Calculated properties

r2SCAN gives trigonal Sc2BO in P-3m1 a formation energy per atom of -1.93 eV per atom.
r2SCAN gives tetragonal ordered Hf0.2Ti0.8C in I4/mmm a formation energy per atom of -0.96 eV per atom.
r2SCAN gives monoclinic WO3 in P21/c a formation energy per atom of -2.31 eV per atom. Measurements on WO3 (yellow, P21/c) find a formation enthalpy of -840 kJ/mol (298 K).
r2SCAN predicts that cubic Lu3InO in Pm-3m has a formation energy per atom of -1.45 eV per atom.
r2SCAN gives Y4HfN5 in I4/m a formation energy per atom of -1.97 eV per atom.
r2SCAN predicts that Hg7CdGa16O32 in P-43m has a formation energy per atom of -1.60 eV per atom.
r2SCAN predicts that hexagonal Pa2Si in P6222 has a formation energy per atom of -0.36 eV per atom.
r2SCAN gives monoclinic ZnCr3O4 in Cm a formation energy per atom of -1.53 eV per atom.
r2SCAN gives tetragonal Y3C5 in P4/mmm a formation energy per atom of -0.36 eV per atom.
r2SCAN predicts that orthorhombic Lu2Hf4Ga3C3 in Cmcm has a formation energy per atom of -0.81 eV per atom.
r2SCAN gives tetragonal In2TeO6 in P42/mnm a formation energy per atom of -1.56 eV per atom.
r2SCAN gives cubic TaRe2Si in Fm-3m a formation energy per atom of -0.27 eV per atom.
r2SCAN gives tetragonal Fe5Co2B2 in I41/amd a formation energy per atom of -0.23 eV per atom.
r2SCAN gives tetragonal FeB in I41/amd a formation energy per atom of -0.26 eV per atom. When FeB (Pnma) is measured, the formation enthalpy is -70 kJ/mol (approximate value).